Computed values

orthorhombic BaPbZr2O6 (Amm2, no. 38) by PBEsol+U => calculated minimum direct band gap 3.224 eV
TaMoC2 (P-6m2) by HSEsol => V/N 10.6 Å^3/atom
Fe2Co9Pd (P3m1), +1% uniaxial strain along [0001] by EAM (force field) => E(ε) − E(0) 0.881 meV atom⁻¹, σ_uniaxial (tensile > 0) 2.418 GPa
trigonal ordered Cd0.5Hg0.5S0.5Se0.5 (P3m1, no. 156) by Stillinger-Weber (force field) => V/N 26.4 Å^3/atom
monoclinic LaY5Sb6 (C2/m, no. 12) by PET-OMat-S (machine-learned potential) => B_0 54 GPa
Ga2Te2S3 (C2/m) by r2SCAN+rVV10 => E_form -0.41 eV per atom
ScLu5N6 (C2/m) by HSEsol => calculated bandgap energy 0.68 eV
trigonal ordered Zr0.2Ti0.8Te2 (P-3m1, no. 164) by HISS => calculated bandgap energy 0.00 eV
hexagonal ordered Sc1.5In0.5N (P6_3/mmc, no. 194) by r2SCAN => unit-cell edge length a 3.244 Å, c lattice constant 20.05 Å, ρ 5.047 g/cm^3, mean NN distance 2.372 Å
Cs2InH5 (P4/mmm) by r2SCAN+D3(BJ) (remark: doubtful: it includes the strain energy of another functional's geometry) => E_form -0.19 eV per atom
tetragonal Ta2Ag9Ni (I4/mmm, no. 139), 67% unlike-species pairs, I4/mmm ordering by EV93 (remark: doubtful: a missing or small moment may come from starting with too little spin, or none) => magnetization M 0.00 μB/atom
HfFe4Cu (F-43m) by LAK => near-Fermi-level density of states (DOS, window half-width ≈ 0.2 eV) 0.419 states/eV per atom, spin polarisation in the vicinity of the Fermi level -19.06 %, largest on-site spin moment 2.613 μ_B